DFT results

Calculations on gaseous SeOF4 (name: tetrafluorooxoselenium) with binary-encounter-Bethe (BEB) theory on Hartree-Fock orbitals with an ωB97M-V threshold (remark: not checked against measurements) yield a total electron-impact ionization cross section at 15 eV of 0.0799 Å², a total electron-impact ionization cross section at 20 eV of 0.552 Å², a total electron-impact ionization cross section at 30 eV of 2.63 Å², a total electron-impact ionization cross section at 50 eV of 5.32 Å², a total electron-impact ionization cross section at 70 eV of 6.59 Å² and a total electron-impact ionization cross section at 100 eV of 7.26 Å².
Calculations on gaseous GaHFCl (name: chlorofluorohydridogallium) with binary-encounter-Bethe (BEB) theory on Hartree-Fock orbitals with an ωB97M-V threshold (remark: not checked against measurements) yield a total electron-impact ionization cross section at 15 eV of 0.536 Å², a total electron-impact ionization cross section at 20 eV of 1.98 Å², a total electron-impact ionization cross section at 30 eV of 4.16 Å², a total electron-impact ionization cross section at 50 eV of 6.14 Å², a total electron-impact ionization cross section at 70 eV of 6.74 Å² and a total electron-impact ionization cross section at 100 eV of 6.79 Å².
Calculations on gaseous RuF6 (name: ruthenium hexafluoride) with binary-encounter-Bethe (BEB) theory on Hartree-Fock orbitals with an ωB97M-V threshold (remark: not checked against measurements; its ionization threshold is unsure; Hartree-Fock's electronic state may differ from DFT's) yield a total electron-impact ionization cross section at 15 eV of 0.0407 Å², a total electron-impact ionization cross section at 20 eV of 0.371 Å², a total electron-impact ionization cross section at 30 eV of 2.78 Å², a total electron-impact ionization cross section at 50 eV of 6.01 Å², a total electron-impact ionization cross section at 70 eV of 7.58 Å² and a total electron-impact ionization cross section at 100 eV of 8.52 Å².
With binary-encounter-Bethe (BEB) theory on Hartree-Fock orbitals with an ωB97M-V threshold, we obtain for gaseous SiF3(OMe) (name: trifluoro(methoxy)silane) (remark: not checked against measurements) a total electron-impact ionization cross section at 15 eV of 0.222 Å², a total electron-impact ionization cross section at 20 eV of 1.02 Å², a total electron-impact ionization cross section at 30 eV of 3.72 Å², a total electron-impact ionization cross section at 50 eV of 6.75 Å², a total electron-impact ionization cross section at 70 eV of 8.00 Å² and a total electron-impact ionization cross section at 100 eV of 8.53 Å².
With binary-encounter-Bethe (BEB) theory on Hartree-Fock orbitals with an ωB97M-V threshold, we obtain for gaseous SiF3Br (name: bromotrifluorosilane) (remark: not checked against measurements; its ionization threshold is unsure) a total electron-impact ionization cross section at 15 eV of 0.647 Å², a total electron-impact ionization cross section at 20 eV of 1.88 Å², a total electron-impact ionization cross section at 30 eV of 4.47 Å², a total electron-impact ionization cross section at 50 eV of 7.04 Å², a total electron-impact ionization cross section at 70 eV of 7.91 Å² and a total electron-impact ionization cross section at 100 eV of 8.11 Å².
Calculations on gaseous HCN (name: hydrogen cyanide) with binary-encounter-Bethe (BEB) theory on Hartree-Fock orbitals with an ωB97M-V threshold (remark: not checked against measurements) yield a total electron-impact ionization cross section at 15 eV of 0.160 Å², a total electron-impact ionization cross section at 20 eV of 0.861 Å², a total electron-impact ionization cross section at 30 eV of 2.00 Å², a total electron-impact ionization cross section at 50 eV of 3.06 Å², a total electron-impact ionization cross section at 70 eV of 3.38 Å² and a total electron-impact ionization cross section at 100 eV of 3.39 Å².
With binary-encounter-Bethe (BEB) theory on Hartree-Fock orbitals with an ωB97M-V threshold, we obtain for gaseous NiF3 (name: nickel trifluoride) (remark: not checked against measurements; its ionization threshold is unsure; Hartree-Fock's electronic state may differ from DFT's) a total electron-impact ionization cross section at 15 eV of 0.0225 Å², a total electron-impact ionization cross section at 20 eV of 0.414 Å², a total electron-impact ionization cross section at 30 eV of 1.96 Å², a total electron-impact ionization cross section at 50 eV of 3.84 Å², a total electron-impact ionization cross section at 70 eV of 4.74 Å² and a total electron-impact ionization cross section at 100 eV of 5.26 Å².
Calculations on gaseous CF3CF2CH3 (name: 1,1,1,2,2-pentafluoropropane) with binary-encounter-Bethe (BEB) theory on Hartree-Fock orbitals with an ωB97M-V threshold (remark: not checked against measurements; its ionization threshold is unsure) yield a total electron-impact ionization cross section at 15 eV of 0.105 Å², a total electron-impact ionization cross section at 20 eV of 0.843 Å², a total electron-impact ionization cross section at 30 eV of 3.70 Å², a total electron-impact ionization cross section at 50 eV of 7.31 Å², a total electron-impact ionization cross section at 70 eV of 8.91 Å² and a total electron-impact ionization cross section at 100 eV of 9.70 Å².
Calculations on gaseous SeO3 (name: selenium trioxide) with binary-encounter-Bethe (BEB) theory on Hartree-Fock orbitals with an ωB97M-V threshold (remark: not checked against measurements) yield a total electron-impact ionization cross section at 15 eV of 0.282 Å², a total electron-impact ionization cross section at 20 eV of 1.33 Å², a total electron-impact ionization cross section at 30 eV of 3.45 Å², a total electron-impact ionization cross section at 50 eV of 5.60 Å², a total electron-impact ionization cross section at 70 eV of 6.40 Å² and a total electron-impact ionization cross section at 100 eV of 6.65 Å².
Calculations on gaseous AlHF2 (name: difluorohydridoaluminium) with binary-encounter-Bethe (BEB) theory on Hartree-Fock orbitals with an ωB97M-V threshold (remark: not checked against measurements) yield a total electron-impact ionization cross section at 15 eV of 0.150 Å², a total electron-impact ionization cross section at 20 eV of 0.803 Å², a total electron-impact ionization cross section at 30 eV of 2.33 Å², a total electron-impact ionization cross section at 50 eV of 3.79 Å², a total electron-impact ionization cross section at 70 eV of 4.33 Å² and a total electron-impact ionization cross section at 100 eV of 4.50 Å².
With binary-encounter-Bethe (BEB) theory on Hartree-Fock orbitals with an ωB97M-V threshold, we obtain for gaseous GeHFCl2 (name: dichlorofluorogermane) (remark: not checked against measurements) a total electron-impact ionization cross section at 15 eV of 0.647 Å², a total electron-impact ionization cross section at 20 eV of 2.78 Å², a total electron-impact ionization cross section at 30 eV of 6.04 Å², a total electron-impact ionization cross section at 50 eV of 8.88 Å², a total electron-impact ionization cross section at 70 eV of 9.58 Å² and a total electron-impact ionization cross section at 100 eV of 9.43 Å².
With binary-encounter-Bethe (BEB) theory on Hartree-Fock orbitals with an ωB97M-V threshold, we obtain for gaseous XeF3 (name: xenon trifluoride) (remark: not checked against measurements; its ionization threshold is unsure) a total electron-impact ionization cross section at 15 eV of 0.184 Å², a total electron-impact ionization cross section at 20 eV of 1.05 Å², a total electron-impact ionization cross section at 30 eV of 3.17 Å², a total electron-impact ionization cross section at 50 eV of 5.49 Å², a total electron-impact ionization cross section at 70 eV of 6.42 Å² and a total electron-impact ionization cross section at 100 eV of 6.78 Å².
Calculations on gaseous PdF3 (name: palladium trifluoride) with binary-encounter-Bethe (BEB) theory on Hartree-Fock orbitals with an ωB97M-V threshold (remark: not checked against measurements; its ionization threshold is unsure; Hartree-Fock's electronic state may differ from DFT's) yield a total electron-impact ionization cross section at 15 eV of 0.0493 Å², a total electron-impact ionization cross section at 20 eV of 0.737 Å², a total electron-impact ionization cross section at 30 eV of 2.80 Å², a total electron-impact ionization cross section at 50 eV of 5.14 Å², a total electron-impact ionization cross section at 70 eV of 6.17 Å² and a total electron-impact ionization cross section at 100 eV of 6.73 Å².
Calculations on gaseous CHF2CF2CH2F (name: 1,1,2,2,3-pentafluoropropane) with binary-encounter-Bethe (BEB) theory on Hartree-Fock orbitals with an ωB97M-V threshold (remark: not checked against measurements; its ionization threshold is unsure) yield a total electron-impact ionization cross section at 15 eV of 0.138 Å², a total electron-impact ionization cross section at 20 eV of 0.844 Å², a total electron-impact ionization cross section at 30 eV of 3.70 Å², a total electron-impact ionization cross section at 50 eV of 7.33 Å², a total electron-impact ionization cross section at 70 eV of 8.96 Å² and a total electron-impact ionization cross section at 100 eV of 9.77 Å².
Calculations on gaseous SiO2 (name: silicon dioxide) with binary-encounter-Bethe (BEB) theory on Hartree-Fock orbitals with an ωB97M-V threshold (remark: not checked against measurements) yield a total electron-impact ionization cross section at 15 eV of 0.238 Å², a total electron-impact ionization cross section at 20 eV of 1.33 Å², a total electron-impact ionization cross section at 30 eV of 3.05 Å², a total electron-impact ionization cross section at 50 eV of 4.63 Å², a total electron-impact ionization cross section at 70 eV of 5.15 Å² and a total electron-impact ionization cross section at 100 eV of 5.24 Å².
Calculations on gaseous n-C3F7OCH3 (name: heptafluoropropyl methyl ether) with binary-encounter-Bethe (BEB) theory on Hartree-Fock orbitals with an ωB97M-V threshold (remark: not checked against measurements) yield a total electron-impact ionization cross section at 15 eV of 0.172 Å², a total electron-impact ionization cross section at 20 eV of 1.13 Å², a total electron-impact ionization cross section at 30 eV of 5.09 Å², a total electron-impact ionization cross section at 50 eV of 10.2 Å², a total electron-impact ionization cross section at 70 eV of 12.6 Å² and a total electron-impact ionization cross section at 100 eV of 13.8 Å².
Calculations on gaseous NbF5(NH3) (name: amminepentafluoroniobium) with binary-encounter-Bethe (BEB) theory on Hartree-Fock orbitals with an ωB97M-V threshold (remark: not checked against measurements; Hartree-Fock's electronic state may differ from DFT's) yield a total electron-impact ionization cross section at 15 eV of 0.0803 Å², a total electron-impact ionization cross section at 20 eV of 0.833 Å², a total electron-impact ionization cross section at 30 eV of 4.06 Å², a total electron-impact ionization cross section at 50 eV of 7.69 Å², a total electron-impact ionization cross section at 70 eV of 9.38 Å² and a total electron-impact ionization cross section at 100 eV of 10.2 Å².
With binary-encounter-Bethe (BEB) theory on Hartree-Fock orbitals with an ωB97M-V threshold, we obtain for gaseous CuHF (name: fluorohydridocopper) (remark: not checked against measurements; Hartree-Fock's electronic state may differ from DFT's) a total electron-impact ionization cross section at 15 eV of 0.225 Å², a total electron-impact ionization cross section at 20 eV of 0.966 Å², a total electron-impact ionization cross section at 30 eV of 2.25 Å², a total electron-impact ionization cross section at 50 eV of 3.50 Å², a total electron-impact ionization cross section at 70 eV of 3.98 Å² and a total electron-impact ionization cross section at 100 eV of 4.16 Å².
Calculations on gaseous AlF3(NHMe2) (name: (dimethylamine)trifluoroaluminium) with binary-encounter-Bethe (BEB) theory on Hartree-Fock orbitals with an ωB97M-V threshold (remark: not checked against measurements) yield a total electron-impact ionization cross section at 15 eV of 0.190 Å², a total electron-impact ionization cross section at 20 eV of 1.81 Å², a total electron-impact ionization cross section at 30 eV of 5.69 Å², a total electron-impact ionization cross section at 50 eV of 9.75 Å², a total electron-impact ionization cross section at 70 eV of 11.2 Å² and a total electron-impact ionization cross section at 100 eV of 11.7 Å².
Calculations on gaseous CH3F (name: fluoromethane) with binary-encounter-Bethe (BEB) theory on Hartree-Fock orbitals with an ωB97M-V threshold (remark: not checked against measurements) yield a total electron-impact ionization cross section at 15 eV of 0.201 Å², a total electron-impact ionization cross section at 20 eV of 0.776 Å², a total electron-impact ionization cross section at 30 eV of 2.03 Å², a total electron-impact ionization cross section at 50 eV of 3.33 Å², a total electron-impact ionization cross section at 70 eV of 3.80 Å² and a total electron-impact ionization cross section at 100 eV of 3.93 Å².
Calculations on gaseous B(CF3)Cl2 (name: dichloro(trifluoromethyl)borane) with binary-encounter-Bethe (BEB) theory on Hartree-Fock orbitals with an ωB97M-V threshold (remark: not checked against measurements) yield a total electron-impact ionization cross section at 15 eV of 0.470 Å², a total electron-impact ionization cross section at 20 eV of 2.20 Å², a total electron-impact ionization cross section at 30 eV of 5.72 Å², a total electron-impact ionization cross section at 50 eV of 9.35 Å², a total electron-impact ionization cross section at 70 eV of 10.6 Å² and a total electron-impact ionization cross section at 100 eV of 10.9 Å².
With binary-encounter-Bethe (BEB) theory on Hartree-Fock orbitals with an ωB97M-V threshold, we obtain for gaseous OsO4 (name: osmium tetroxide) (remark: not checked against measurements; its ionization threshold is unsure; Hartree-Fock's electronic state may differ from DFT's) a total electron-impact ionization cross section at 15 eV of 0.328 Å², a total electron-impact ionization cross section at 20 eV of 1.51 Å², a total electron-impact ionization cross section at 30 eV of 4.21 Å², a total electron-impact ionization cross section at 50 eV of 7.01 Å², a total electron-impact ionization cross section at 70 eV of 8.10 Å² and a total electron-impact ionization cross section at 100 eV of 8.53 Å².
With binary-encounter-Bethe (BEB) theory on Hartree-Fock orbitals with an ωB97M-V threshold, we obtain for gaseous GeMeF3 (name: trifluoro(methyl)germane) (remark: not checked against measurements) a total electron-impact ionization cross section at 15 eV of 0.114 Å², a total electron-impact ionization cross section at 20 eV of 0.965 Å², a total electron-impact ionization cross section at 30 eV of 3.49 Å², a total electron-impact ionization cross section at 50 eV of 6.19 Å², a total electron-impact ionization cross section at 70 eV of 7.24 Å² and a total electron-impact ionization cross section at 100 eV of 7.64 Å².
Calculations on gaseous RhF6 (name: rhodium hexafluoride) with binary-encounter-Bethe (BEB) theory on Hartree-Fock orbitals with an ωB97M-V threshold (remark: not checked against measurements; its ionization threshold is unsure; Hartree-Fock's electronic state may differ from DFT's) yield a total electron-impact ionization cross section at 15 eV of 0.0289 Å², a total electron-impact ionization cross section at 20 eV of 0.538 Å², a total electron-impact ionization cross section at 30 eV of 3.02 Å², a total electron-impact ionization cross section at 50 eV of 6.32 Å², a total electron-impact ionization cross section at 70 eV of 7.91 Å² and a total electron-impact ionization cross section at 100 eV of 8.85 Å².